Simulation summary

r²SCAN predicts that C in place of Si at the interface of C54-TiSi2(010) on Si(001) (1.35×10¹⁴ per cm²) (remark: another sort of site lies lower; an idealized interface; this method failed its lab check) has an electron barrier of 0.33 eV and a hole barrier of 0.45 eV.
r2SCAN+rVV10 with HSE06 band edges predicts that Pd(001) bonded to AlN(10−10) has an electron barrier of 3.58 eV.